DFT results

According to HSE06 on r2SCAN geometries, a Ga atom (bonded to 4 O; 3.87 Å from the defect) at an O vacancy (charge +2; the missing O was bonded to 4 In; nearest metals In at 2.3 Å, In at 2.3 Å, In at 2.5 Å, In at 2.7 Å and Ga at 3.8 Å) in amorphous In-Ga mixed oxide with a molar In-to-Ga ratio of 2:1 (remark: such values missed their lab check; a learned potential made the glass) has a gallium-71 quadrupolar coupling C_Q of -20.3 MHz.
According to HSE06 on r2SCAN geometries, an O atom (bonded to 2 In, 1 Ga and 1 Zn; 2.77 Å from the defect) at an O vacancy (charge 0; the missing O was bonded to 2 In, 1 Ga and 1 Zn; nearest metals In at 1.9 Å, Ga at 2.2 Å, Zn at 2.4 Å, In at 2.8 Å and Ga at 3.5 Å) in amorphous In-Ga-Zn oxide (In:Ga:Zn = 2:3:1) (remark: such values missed their lab check; a learned potential made the glass) has a ¹⁷O quadrupolar coupling constant C_Q of 3.29 MHz.
At the r2SCAN+rVV10 with PBEsol's Born charges and ε∞ level, KTaO3 with the perovskite structure ((111) film at +2% biaxial strain, monoclinic Cm, pseudocubic axes named in order a ≤ b ≤ c, single-domain state at 0 K with strain fixed) (remark: this method missed its lab check; functionals disagree over twofold along one direction; functionals disagree on how polar it is; the cell is polar, so this may be a frozen ferroelectric's response; the soft mode is very sensitive to the pseudopotentials) shows a min. principal dielectric constant (static) of 103, a middle eigenvalue of the static dielectric tensor of 158 and a largest eigenvalue of the static dielectric tensor of 325.
At the r2SCAN + T-matrix and Boltzmann transport level, Cr on Sn's site in rutile SnO2 (space group P42/mnm) (neutral, 2 unpaired electrons, 1e20 defects/cm³) (remark: this method missed its lab check; leaves out scattering by the defect's spin or reorientation) shows a mean defect scattering rate of 1.5 THz phonons of 0.82 ns⁻¹, a mean defect scattering rate of 2 THz phonons of 2.6 ns⁻¹, a mean defect scattering rate of 3 THz phonons of 13 ns⁻¹, a mean defect scattering rate of 4 THz phonons of 42 ns⁻¹, a mean defect scattering rate of 6 THz phonons of 75 ns⁻¹ and a mean defect scattering rate of 8 THz phonons of 110 ns⁻¹.
According to r2SCAN molecular dynamics, the Si PKA in Si3N4 (silicon nitride) (β-Si3N4 lattice, 4 N nearest neighbours, 182-atom supercell, 0 K, displacement direction [-0.54 0.06 0.49 -1], 34° from the closest bond direction, line passing 0.3 Å from the Si atom 3.0 Å ahead, one trajectory after a 97.2 eV kick) has a primary knock-on atom (PKA) kinetic energy E_k at a simulation time of 36.7 fs of 3.68 eV, a primary knock-on atom (PKA) kinetic energy E_k at a simulation time of 55.52 fs of 0.15 eV, a primary knock-on atom (PKA) kinetic energy E_k at a simulation time of 82.2 fs of 0.76 eV, a primary knock-on atom (PKA) kinetic energy E_k at a simulation time of 123.4 fs of 1.10 eV, a primary knock-on atom (PKA) kinetic energy E_k at a simulation time of 184.29 fs of 0.50 eV and a primary knock-on atom (PKA) kinetic energy E_k at a simulation time of 275.06 fs of 0.80 eV.
At the DD-r2SCAN level, the complex formed by an In-site vacancy and a Sn-for-Ga substitution in monoclinic InGaZnO4 (IGZO) (space group P2/m, no. 10) (cation-ordered structure, In site coordinated by 6 O, average distance 2.19 Å, total magnetic moment 2 μB for q = +2 and 1 μB for q = +1) (remark: the same atoms are lower as another defect) shows a transition level ε(+1/+2) measured from the VBM of 1.29 eV and a transition level ε(+1/+2) measured down from the CBM of 2.79 eV.
According to ωB97X-D3(BJ), the gas-phase proton-transfer reaction GeH3NH2 + NH3 → GeH2(NH2)2 + H2 has an entropy of the singlet transition state relative to the separated reactants at 298 K and 1 bar of -151.6 J/(mol K) and a zero-point energy correction to the activation enthalpy from separated reactants (singlet pathway) of -3.5 kJ mol⁻¹.
At the DD-r2SCAN level, the complex formed by a Zr-for-Hf substitution and a La-for-Hf substitution in baddeleyite-type hafnia (spin-polarized, total moment 1 μB at charge state 0 and 0 μB at charge state -1) (remark: from an extrapolated curve; such values missed their lab check) shows a ΔE_rel at q = 0, initial geometry q = -1 of 1.21 eV and a Huang–Rhys factor S for relaxation in charge state 0 from the geometry of charge state -1 of 39.
According to r²SCAN, an O atom (bonded to 2 In and 2 Zn; 2.99 Å from the defect) at an O vacancy (charge 0; the missing O was bonded to 1 In and 2 Zn; nearest metals Zn at 1.8 Å, In at 1.8 Å, Zn at 1.8 Å, In at 3.4 Å and In at 3.4 Å) in amorphous In-Ga-Zn-O (In:Ga:Zn = 1:3:2) (remark: such values missed their lab check; a learned potential made the glass) has a ¹⁷O quadrupolar coupling constant C_Q of -0.77 MHz and a quadrupole asymmetry parameter η of 0.70.
At the r2SCAN+rVV10 level, the anatase polymorph of TiO2 with 3 P and 1 Li incorporated substitutionally at Ti sites for every 16 formula units (lowest-energy configuration found, zero stress, space group P1, axes of the ideal anatase cell with a ≤ b) (remark: not checked against measurements) shows an a-axis lattice constant of 3.747 angstrom, a cell length b of 3.800 angstrom, a c-axis lattice constant of 9.908 angstrom, a V/Z of 35.22 Å^3 and a max(abs(α − 90°), abs(β − 90°), abs(γ − 90°)) of 2.9 °.
At the r2SCAN+rVV10 level, Pca2₁ HfO2 with 3.12% Be on cation sites, compensated by vacancies on 1.56% of O sites ((111) film, ε_xx = ε_yy = 0%, single SQS cell (Hf31BeO63), lowest unconstrained switching pathway found, 32 f.u. switched) (remark: not checked against measurements) shows a polarization reversal barrier of 48.2 meV per formula unit.
According to RPBE//r2SCAN+rVV10, the reaction I* + H* → HI(g) (recombinative desorption) at an adatom and the nearest rest atom (Ge-I and Sn-H) on otherwise clean Ge(111)-2×2 with adatoms (1.66 nm² cell) (remark: not checked against measurements) has a ΔE_rxn (separated products) of 0.81 eV, a ΔE(ads. products), pre-desorption reaction energy of 0.89 eV and a desorption energy of the gaseous product of -0.08 eV.
At the RPBE//rev-vdW-DF2 level, the reaction Si2H6* → 2 SiH3* on Si-terminated PtSi(011) (axes b < a < c) precovered with 5.1 F per nm² (surface cell area 1.58 nm²) (remark: it may split as it lands; only an estimate, as no saddle converged; the reactant is unbound in this method, so this means little) shows an activation energy from the adsorbed reactant of 2.34 eV.
According to r2SCAN+rVV10, Pca2₁ Hf0.5Zr0.5O2 with 3.12% Ba on cation sites, compensated by vacancies on 1.56% of O sites (ε = -3% (biaxial), (001) film, Zr16Hf15BaO63 SQS supercell, uniform P reversal, oxygen moving across the cation planes via a Pbcm structure) (remark: this method missed its lab check; real films switch at far lower fields) has a forward intrinsic coercive field (maximum-slope estimate from the switching path) of 17.0 MV/cm and an intrinsic coercive field from max. dE/dP along the path, backward switching of 18.5 MV/cm.
According to r2SCAN+rVV10 with PBEsol's Born charges and ε∞, Ruddlesden-Popper Sr4Ti3O10 with 1 Pb for Sr in 2 formula units (stress-free, space group P1, the ideal Ruddlesden-Popper cell's axes a ≤ b, single domain at 0 K and fixed strain) (remark: this method missed its lab check; functionals disagree over twofold along one direction; the cell is polar, so this may be a frozen ferroelectric's response) has an isotropic average of the static dielectric tensor of 193, a static dielectric constant along a of 312, a total (electronic + ionic) dielectric constant along b of 207 and a static relative permittivity along the c axis of 58.8.
At the r2SCAN+rVV10 level, the reaction W-O + NH3 → W-NH2 + H-O of one molecule with one W-O bond in a-WO3 (lowest value found among bonds of this type) (remark: barely checked against measurements; a learned potential made the glass; its cells are open ones, with large voids; probably about 0.2 eV too low, to judge by coupled cluster on molecules; the search is unsure in glasses with a metal) shows an E_TS (vs. free gas + empty glass) of -0.68 eV.
At the HISS level, an As dangling bond backed by two Ga and one As, near the Al2O3/As-terminated GaAs(001) interface (1.2 Å into the GaAs from interface 1, the upper As-terminated (001) face of GaAs against Al2O3, total charge 0, reaction: As• + H2O → As-OH + H) (remark: one path at one site in one model; the released atom ends up bonded, not free; not checked against measurements) shows an energy barrier from the initial state to the transition state of 1.05 eV, a reverse reaction barrier of 1.16 eV and an energy of reaction (final minus initial state) of -0.11 eV.
At the HSE06 on r2SCAN geometries level, an In atom (bonded to 6 O; 3.79 Å from the defect) at an O vacancy holding two H (charge 0; as two H on metals; the missing O was bonded to 1 In and 2 Ga; nearest metals Ga at 1.6 Å, Ga at 2.1 Å, In at 2.4 Å, Ga at 3.2 Å and Ga at 3.6 Å) in amorphous In-Ga oxide (In:Ga = 1:5) (remark: such values missed their lab check, which had only other elements; a learned potential made the glass) shows a ¹¹⁵In nuclear quadrupole coupling constant (C_Q) of -220 MHz.
According to HSE06 ΔSCF on r2SCAN+rVV10 geometries, an N atom (bonded to 2 C and Si, and to Si of the surface) of intact adsorbed SiMe3(NMe2) on clean hexagonal 4H-SiC(11-20) (θ = 0.93 nm⁻²) (remark: its lab check passed, but had no case like this; at best metastable, as a reacted form is lower) has a N 1s core ionization energy (relative to the vacuum level of the surface with no adsorbate, calibrated using one experimental peak) of 405.52 eV.
At the HSE06 ΔSCF on r2SCAN geometries level, an In atom (with a share of the trapped electrons; neighbours O at 2.09, 2.14, 2.17 and 2.31 Å; nearest metal In at 2.83 Å; 2.7 Å from the defect) at interstitial H (charge -1; as a hydroxyl; nearest metals Zn at 2.4 Å, In at 2.6 Å, In at 2.7 Å, Zn at 2.8 Å and In at 2.9 Å) in amorphous In-Zn mixed oxide with a molar In-to-Zn ratio of 2:1 (remark: not checked against measurements; a learned potential made the glass; it may ionize in a larger cell; metals trap two of the electrons, and in HSE06 such forms are almost never as stable as charge +1; includes a lasting rearrangement of the glass; without the cell's charged background, about 0.2 eV higher per unit of positive charge) shows an In 3d core-level binding energy shift relative to the In average in the defect-free film of -0.42 eV.
According to ωB97M-V/C-PCM//B3LYP-D4, HF/HCl-induced Si–N scission in Si(CH3)(OH)2-NHSiH3 (a cluster mimicking SiCN) in aqueous medium (3 additional explicit water molecules, 1 M preassociated etchant, associative pathway) (remark: this method missed its lab check) has a G_rel of the reactant complex (RC) at 25 °C, with the infinitely separated reactants set to zero of -6.4 kJ mol⁻¹, a Gibbs energy of activation for TS1 measured from the separated reactants (Si-F formation and H transfer, 25 °C) of 19.0 kJ mol⁻¹, a G_rel of the intermediate (adduct, 25 °C, separated reactants as reference) of -13.0 kJ mol⁻¹ and a G(product complex) − G(separated reactants) at 25 °C of -88.2 kJ mol⁻¹.
According to r2SCAN+rVV10, a wurtzite-phase Ga0.67Sc0.33N (0001) layer between two grounded Al-terminated NiAl (001) contacts (8-cation-plane alloy film, zigzag-chain minority-cation order, CsCl-type NiAl strained to match, abrupt contacts, single-domain state) (remark: this method missed its lab check; includes any change in the interface's bonding) has a ΔΦ_B for electrons (P away from electrode − P toward electrode) of -1.05 eV and an effective charge-screening length l_eff of -0.038 angstrom.
At the r2SCAN+rVV10 level, the ligand transfer F* + SiCl3(CH3) → Cl* + SiFCl2(CH3), which hands Cl to a top Sn atom (originally bonded to 6 F) on SnF4 (001) (1.65 nm² surface cell) (remark: not checked against measurements) shows a ΔE_ads before reaction (negative if bound) of -0.41 eV, a reaction energy at infinite separation of both reactants and products of -0.82 eV, an energy of the adsorbed products relative to the separated reactants, before desorption of -1.27 eV and a product desorption energy of 0.45 eV.
At the r²SCAN level, an unsupported 0.55-nm-thick nanosheet with (0001) faces, made of hexagonal Pd2Si (palladium silicide) (space group P-62m, no. 189) ([11-20] transport at 300 K, slab of 3 atomic layers, each face cut at a mixed Pd–Si layer 1.75 Å above the next such layer) (remark: not checked against measurements) shows a relative conductivity σ/σ_bulk (constant-τ approximation, same τ for both) of 1.48.
At the HSE level, a substitutional Zr atom in cubic diamond (carbon) (charge -1, spin 1/2, about D2d symmetry, nucleus: C with 4 C at 1.51 to 1.54 Å, 5.07 Å from the atom with the most spin, mean of 8 alike) shows an isotropic ¹³C hyperfine coupling constant of 3.47 MHz, a dipolar ¹³C hyperfine coupling constant T (A∥ = a_iso + 2T) of 0.05 MHz and a local spin population from Voronoi analysis of 0.001 electrons.
At the RPBE at r2SCAN's lattice level, the complex formed by a Li interstitial and a N-for-O substitution in ZnO (zinc oxide) (charge 0, Cs symmetry, local vibrational mode: the 3rd highest of 6, mainly a stretch of Zn-N) (remark: its lab check passed, but had no case like this; may lie within the host's longitudinal optical band) shows a wave number within the harmonic approximation of 608 1/cm.
According to LAK on r2SCAN geometries, Be-doped AlAs (F-43m, 6.25% of Al sites substituted, 1.4×10²¹ cm⁻³) (periodic dopants in charge state q = 0, undoped lattice parameters from r2SCAN, w/o SOC) (remark: not checked against measurements) has a distance of E_F below the VB edge (undoped host, equal number of holes, jellium countercharge) of 0.230 eV.
According to r²SCAN, a Zn atom (neighbours O at 1.92, 1.95 and 2.02 Å; H at 1.80 and 1.89 Å; nearest metal Ga at 3.11 Å; 1.79 Å from the defect) at an O vacancy holding two H (charge 0; as two H on metals; the missing O was bonded to 1 In, 1 Ga and 1 Zn; nearest metals Zn at 1.8 Å, Ga at 2.1 Å, In at 2.6 Å, Ga at 3.1 Å and Ga at 3.2 Å) in amorphous In-Ga-Zn-O (In:Ga:Zn = 1:2:1) (remark: such values missed their lab check; a learned potential made the glass) has a ⁶⁷Zn C_Q of 10.7 MHz and a quadrupole asymmetry parameter η of 0.51.
According to rev-vdW-DF2, a bilayer of GaSe-type GaInS2 (S-In-Ga-S from the bottom) on HfSe2 in AbC CaaC stacking (sites labeled bottom to top, uppercase for anions and lowercase for cations, strained to the same lattice parameter) (remark: not checked against measurements; sensitive to the choice of valence shells) has an energy relative to AbC AbbA stacking of 77.53 meV per unit cell and an interlayer distance between facing atomic planes of 3.615 angstrom.
At the PBEsol on HSE06 geometries level, C on N's site next to Li on Al's site in wurtzite AlN (space group P63mc) (charge -2, spin 1/2, about C3v symmetry, nucleus: C with 3 Al at 1.89 Å and 1 Li at 2.21 Å, part of the defect and with the most spin) shows an isotropic ¹³C hyperfine coupling constant of 43.1 MHz, a dipolar ¹³C hyperfine coupling constant T (A∥ = a_iso + 2T) of 55.5 MHz and a local spin population from Voronoi analysis of 0.642 electrons.
According to rev-vdW-DF2//r2SCAN+rVV10, the etch step (*Ge)2GeBr2 + Br(g) → (*Ge)GeBr3 + *Ge• (Br• breaking the Ge-Ge back bond; once the site has reacted with 1 Br2) on Ge(100)-(2×1), with one Br on each dimer atom (1.28 nm² cell) (remark: r2SCAN+rVV10 missed its lab check on barriers; includes the strain of a crowded layer; its electronic state is in doubt; one ligand starts as a bridge to another atom; other bonds change too; semilocal DFT tends to lower or remove radicals' barriers) has a reaction barrier with respect to the adsorbed reactant of 0.25 eV, a reverse activation barrier relative to an intermediate of 1.05 eV and an overall barrier (largest rise from any state to a later one) of 0.67 eV.
According to LAK on r2SCAN geometries, an O atom (bonded to 1 Ga and 3 Zn; 3.99 Å from the defect) at an O vacancy (charge 0; the missing O was bonded to 3 Ga; nearest metals Ga at 1.4 Å, Ga at 1.7 Å, Ga at 2.4 Å, Zn at 3.4 Å and Zn at 3.7 Å) in amorphous Ga-Zn mixed oxide with a molar Ga-to-Zn ratio of 1:2 (remark: such values missed their lab check; a learned potential made the glass; includes a lasting rearrangement of the glass) has a ¹⁷O quadrupolar coupling constant C_Q of -2.95 MHz.